Calculations on InAl3As3Sb (No. 156) with DFT (PBEsol) yield a heat of formation of -0.3 eV atom⁻¹.

With BEEF-vdW, we obtain for Pt5Zn (No. 12) (remark: doubtful: it includes the strain energy of another functional's geometry) a heat of formation of -0.2 eV atom⁻¹.

With SCAN, we obtain for TaW4Mo (Cmm2) (remark: doubtful: it includes the strain energy of another functional's geometry) a heat of formation of 0.0 eV atom⁻¹.

Calculations on YAgO (No. 129) with DFT (r2SCAN) yield a heat of formation of -2.2 eV atom⁻¹.

With DFT (LDA), we obtain for Mg2SnPbPAs3 (P1) (remark: doubtful: it includes the strain energy of another functional's geometry) a heat of formation of -0.2 eV atom⁻¹.

Calculations on Ru3Ir (No. 25) with BLYP yield a heat of formation of 0.0 eV atom⁻¹.

Calculations on Sr3PN (Cm) with optPBE-vdW yield a heat of formation of -0.8 eV atom⁻¹.

With DFT (PBEsol), we obtain for Cd2MnTe3 (No. 186) (remark: not the ground state) a heat of formation of -0.2 eV atom⁻¹.